First-principles data

r2SCAN meta-GGA predicts that HfVP (No. 62) has an elastic constant C11 of 350 GPa, an elastic constant C12 of 162 GPa, an elastic constant C13 of 90.6 GPa, an elastic constant C22 of 298 GPa, an elastic constant C23 of 121 GPa and an elastic constant C33 of 364 GPa.
r2SCAN+rVV10 predicts that C18H18N4O8S2Zn (No. 2) has an elastic constant C24 of 1.3 GPa, an elastic constant C25 of 0.5 GPa, an elastic constant C26 of -0.7 GPa, an elastic constant C34 of 6.8 GPa, an elastic constant C35 of 1.8 GPa and an elastic constant C36 of 1.3 GPa.
r2SCAN meta-GGA gives Mg5CuAu4 (No. 123) an elastic constant C11 of 109 GPa, an elastic constant C12 of 77.7 GPa, an elastic constant C13 of 79.9 GPa, an elastic constant C33 of 109 GPa, an elastic constant C44 of 58.4 GPa and an elastic constant C66 of 60.3 GPa.
r2SCAN meta-GGA predicts that Ta5Ru6Sb (No. 71) has an elastic constant C44 of 93.8 GPa, an elastic constant C55 of 95.5 GPa and an elastic constant C66 of 112 GPa.
r2SCAN+U gives olivine LiMnAsO4 an elastic constant C44 of 32.1 GPa, an elastic constant C55 of 41.7 GPa and an elastic constant C66 of 38.1 GPa.
r2SCAN+U gives Mn2TiSnO6 (No. 146) an elastic constant C15 of 5.5 GPa.
r2SCAN meta-GGA gives Y2MgZn (P4/mmm) an elastic constant C11 of 103 GPa, an elastic constant C12 of 8.0 GPa, an elastic constant C13 of 42.7 GPa, an elastic constant C33 of 74.7 GPa, an elastic constant C44 of 49.6 GPa and an elastic constant C66 of 17.8 GPa.
r2SCAN meta-GGA predicts that BaGaSn2 (No. 11) has an elastic constant C11 of 51.3 GPa, an elastic constant C12 of 40.5 GPa, an elastic constant C13 of 19.9 GPa, an elastic constant C22 of 60.4 GPa, an elastic constant C23 of 36.1 GPa and an elastic constant C33 of 76.9 GPa.